crystal & space group & functional & ε″ (interband, 3 eV) & ε″ (interband, 5 eV) \\
\hline
NaIn & Fd-3m & r²SCAN & 12 & 2.1 \\